Calculated properties

hydroxylated α-Al2O3(0001) surface with 15.3 bridging OH groups per nm², band of the rock of CH3 bonded to O (2 modes per cell) at the reacting site after the step O-H* + Hf(MeCp)2Me(OMe) → O-Hf(MeCp)2(OMe)* + CH4, simulation cell of 1.4 nm² | r2SCAN+rVV10 (remark: not checked against measurements; the product may have lower forms) | infrared intensity (per cell, field normal to the surface): 3.1 km/mol
InGaZnO4 (space group P2/m), W on In's site next to a vacancy of Zn, Ga and Zn ordered in rows, charge +2, spin 1/2, on the In site with 6 O at a mean 2.19 Å, about C1 symmetry, nucleus: In with 6 O at 2.13 to 2.29 Å, 3.27 Å from the atom with the most spin | r2SCAN on HSE06 geometries (remark: not fully relaxed; the isotropic part lacks core polarization) | isotropic ¹¹⁵In hyperfine coupling a: -11.8 MHz | axial ¹¹⁵In hyperfine coupling b (A∥ = a + 2b): -0.26 MHz